Simulation summary

| Formula | Space group | Case | Functional | Remark | Result |
|---|---|---|---|---|---|
| a-InGaZnO (In:Ga:Zn = 1:1:2) | - | O atom (neighbours Ga at 1.83 Å (which has 4 O), Ga at 1.90 Å (4 O), Zn at 1.92 Å (3 O); 2.69 Å from the defect) at an O vacancy holding two H (charge +1; as two H on metals; the missing O was bonded to 1 Ga and 2 Zn; nearest metals Ga at 1.9 Å, Zn at 2.0 Å, Zn at 2.2 Å, Zn at 3.2 Å and Ga at 3.3 Å) | LAK on r2SCAN geometries | a learned potential made the glass; the structure isn't a minimum in HSE06; this form is never the stable one in HSE06 | isotropic ¹⁷O hyperfine coupling -12.0 MHz; principal ¹⁷O hyperfine value (smallest in size) -0.6 MHz; principal ¹⁷O hyperfine value (middle in size) -0.8 MHz; principal ¹⁷O hyperfine value (largest in size) -34.7 MHz |
| a-InGaZnO (In:Ga:Zn = 1:3:2) | - | Ga atom (with a share of the trapped electrons; neighbours O at 1.87, 1.98 and 1.99 Å; nearest metal Ga at 2.53 Å; 1.4 Å from the defect) at an O vacancy (charge 0; the missing O was bonded to 3 Ga; nearest metals Ga at 1.4 Å, Ga at 1.6 Å, Ga at 3.3 Å, Zn at 3.3 Å and Zn at 3.3 Å) | r2SCAN ΔSCF | not checked against measurements; a learned potential made the glass | core-level Ga 2p binding-energy shift (relative to its element's mean in the defect-free film) -0.33 eV |
| the reaction CH2NH* → CHNH* + H* on Si-terminated C49-TiSi2(021) (axes a < c < b) | - | - | harmonic transition-state theory on r2SCAN+rVV10//rev-vdW-DF2 | the same calculation in rev-vdW-DF2 missed its lab check on barriers | log10 of the backward rate constant in s⁻¹ (300 °C, per site at unit coverages) 6.6; log10 of the reaction probability per collision from the gas (300 °C) 0.0 |
| TiAl2 | Cmmm, #65 | off-center Cl on the Al site, Wyckoff 4j Al site, lattice parameter a smaller than b | PBEsol + defect scattering theory | not checked against measurements | residual resistivity in the dilute limit (averaged over directions) 41.6 μΩ cm per at.% |
| AlN(10-10), with one F on each top Al and one H on each top N, after replacing 2.2 N per nm² by 3 F each | - | 0.93 nm^2 surface supercell | rev-vdW-DF2//r2SCAN+rVV10 | a rebuilt layer, which a real surface needn't reach | shift of the vacuum level from the unmodified surface (against the potential deep in the slab) -0.08 eV |
| Si(111) slab with a single H atom adsorbed on every top-layer atom | - | band of the Si-H stretch of SiH bonded to three Si (9 modes per cell), supercell cross-section 1.2 nm² | r2SCAN+rVV10 | - | harmonic wavenumber of the band's lowest mode 2141 cm-1; harmonic wavenumber of the band's highest mode 2152 cm-1 |
| an isolated pair of neutral Co and Y atoms | - | lowest electronic state found, relative to the separate atoms | scalar-relativistic r2SCAN | not checked against measurements; r2SCAN's free Co atom has a configuration that isn't the lowest in CCSD(T) | interaction energy (1.5 Å apart) 3.187 eV; interaction energy (1.6 Å apart) 0.143 eV; interaction energy (1.8 Å apart) -2.249 eV; interaction energy (2 Å apart) -2.483 eV |
| interstitial O at the Σ11 (113)[1-10] symmetric tilt grain boundary in fluorite CoSi2 | - | solute concentration per unit boundary area: 1.07 nm⁻² | DFT (PBEsol) | not checked against measurements | segregation energy from the same sort of site in bulk CoSi2 (negative if bound) (most stable site) -1.12 eV |
| amorphous In-Ga-Zn oxide (In:Ga:Zn = 1:4:1) | - | In atom (bonded to 5 O at 2.02 to 2.56 Å), defect-free, quenched sample 1 | DFT (r2SCAN) | such values missed their lab check, which had only other elements; a learned potential made the glass | quadrupole coupling C_Q of ¹¹⁵In 290 MHz; field-gradient asymmetry η 0.05 |
| beta-silicon nitride | - | arsenic dopant on a silicon site, lowest formation energy configuration for each q | DFT (r2SCAN) | not checked against measurements | relaxation volume (charge +1, Fermi level at the valence band top) 2.6 Å³; relaxation volume (charge +1, Fermi level at the conduction band bottom) 4.9 Å³; slope of the formation energy with tensile biaxial strain in the (001) plane (charge +1, Fermi level at the valence band top) -76 meV/%; slope of the formation energy with tensile strain under uniaxial stress along [100] (charge +1, Fermi level at the valence band top, minimum over orientations) -25 meV/%; slope of the formation energy with tensile strain under uniaxial stress along [100] (charge +1, Fermi level at the valence band top, maximum over orientations) -17 meV/% |
| amorphous SiO2 with 4.1 OH per nm² | - | band of the rock of CH3 bonded to N (mixed with the antisymmetric N-C stretch of CH3 bonded to N; the 4th highest in wavenumber of 4 such; one mode per cell) at the reacting site after the step O-H* + O-Hf(C5H5)(NMe2)2* → (O)2Hf(C5H5)(NMe2)* + HNMe2 (earlier: HfCp(NMe2)3 binds at O-H and loses NMe2 as HNMe2), 1.5 nm² cell | rev-vdW-DF2 | such values missed their lab check in r2SCAN+rVV10; one small patch, and a learned potential made the glass; the product may have lower forms | harmonic wavenumber 1037 cm-1 |
| C2H2/Ir(211) | - | - | detailed balance with unit sticking on rev-vdW-DF2 | this method missed its lab check on binding energies | log10 of the desorption rate constant in s⁻¹ (200 °C) -18.4; log10 of the desorption rate constant in s⁻¹ (300 °C) -12.2; log10 of the desorption rate constant in s⁻¹ (400 °C) -7.8 |
| F-terminated wurtzite ZnO(10-10) with 11.9 F/nm² | - | ligand transfer F* + CCl4 → Cl* + CFCl3, which hands Cl to a top Zn atom (originally bonded to 4 F and 1 O), 1.34 nm^2 surface supercell | RPBE//r2SCAN+rVV10 | r2SCAN+rVV10 missed its lab check on barriers; a higher saddle may lie on the way; the product has a lower form; the surface is metastable, as it has a lower form | overall barrier (largest rise from any state to a later one, desorption included) 1.54 eV |
| Pt8In2As | P4/mmm | r2SCAN structure | DFT (r2SCAN) | - | mean Fermi velocity 4.37 ×10⁵ m/s |
| reduced-density amorphous InGaZnO4 (ρ = 4.75 g cm⁻³) | - | O atom (neighbours Zn at 1.94 Å (which has 3 O), Zn at 2.06 Å (3 O), In at 2.20 Å (5 O), In at 2.21 Å (5 O); 2.78 Å from the defect) at an O vacancy (charge +2; the missing O was bonded to 1 In and 3 Zn; nearest metals In at 2.0 Å, Zn at 2.0 Å, Zn at 2.3 Å, Zn at 3.1 Å and Zn at 3.2 Å) | LAK on r2SCAN geometries | such values missed their lab check; a learned potential made the glass | quadrupole coupling C_Q of ¹⁷O 1.77 MHz; field-gradient asymmetry η 0.68 |
| initially bare HfO2(-111) (monoclinic phase), 1.5 O/nm² exchanged, 2 Br in for every O out | - | reaction O(surface) + Br2(g) → 2 Br(surface) + 1/2 O2(g), 1.31 nm^2 surface supercell | HSE06//r2SCAN+rVV10 | not checked against measurements | mean reaction energy (from zero up to this coverage) -0.42 eV |